Computed values

SiH4* → SiH3* + H* on Mo(110) precovered with 1.7 (CH3)3CN/nm², slab cell with a surface area of 1.75 nm² | rev-vdW-DF2 (remark: this method missed its lab check on clean surfaces' barriers; an adsorbed state may be short-lived; no saddle was found on the path) | maximum of the proposed path's energy profile (separately adsorbed products set to zero) 0.38 eV